Crystal; System; Theory; Remark; Molecular adsorption energy (negative if bound) [eV]
amorphous SiO2 with 4.1 OH/nm²; "RuO4 adsorbed on a full inhibitor layer of butanoic acid (bound by nPrCOOH + OH* → C4H7O2* + H2O; 3.4 per nm²), 1.45 nm² cell"; r2SCAN+rVV10; "not checked against measurements; one patch of a glass that a learned potential made; the slab has a lower form"; -0.57